r2SCAN+rVV10 gives Ba3Po2Se [P-3m1] a distance to the next valence band of 0.00 eV. r²SCAN predicts that Ca3PbF2 [No. 63] has a distance to the next valence band of 0.01 eV. r2SCAN+rVV10 gives Rb2LiYCl6 [Fm-3m] a distance to the next valence band of 0.00 eV. r²SCAN gives BaTeO3 [P21/c] a distance to the next valence band of 0.00 eV. r²SCAN predicts that MgZnGeO4 [No. 91] has a distance to the next valence band of 0.02 eV. r²SCAN gives Na2HgS2 [No. 61] a distance to the next valence band of 0.00 eV. r2SCAN+rVV10 gives C5H3Ag2N3O5 [P21/c] a distance to the next valence band of 0.00 eV. r2SCAN+rVV10 gives C17H14FIO2S [P-1] a distance to the next valence band of 0.03 eV. r2SCAN+rVV10 gives KPbAs [P63mc] a distance to the next valence band of 0.57 eV. r²SCAN predicts that zircon dysprosium vanadate has a distance to the next valence band of 0.06 eV. r2SCAN+rVV10 gives HfCl4 (hafnium tetrachloride) [No. 15] a distance to the next valence band of 0.00 eV. r2SCAN+rVV10 gives TlAgCa2Cl6 [No. 146] a distance to the next valence band of 0.00 eV. r2SCAN+rVV10 gives C11H14O8 [No. 4] a distance to the next valence band of 0.00 eV. r²SCAN gives SiO2 (silicon dioxide) [No. 12] a distance to the next valence band of 0.00 eV. r2SCAN+rVV10 gives TlCaTeI [No. 160] a distance to the next valence band of 0.42 eV. r2SCAN+rVV10 predicts that Tl2Se5 [No. 12] has a distance to the next valence band of 0.44 eV. r2SCAN+rVV10 gives C4H5N3BrCl [No. 2] a distance to the next valence band of 0.05 eV. r2SCAN+rVV10 gives KInAs [C2/m] a distance to the next valence band of 0.55 eV. r²SCAN predicts that Lu2Ti2O7 (lutetium titanate) [No. 4] has a distance to the next valence band of 0.00 eV. r2SCAN+rVV10 gives CsTlGa2Br8 [R-3] a distance to the next valence band of 0.28 eV. r²SCAN gives KNaHfS3 [No. 12] a distance to the next valence band of 0.00 eV. r²SCAN predicts that Tl2Pb2O3 [C2/c] has a distance to the next valence band of 0.21 eV. r2SCAN+rVV10 gives C3H10N10O2 [No. 2] a distance to the next valence band of 0.00 eV. r2SCAN+rVV10 predicts that C7H3Cl2NO4 [No. 2] has a distance to the next valence band of 0.02 eV.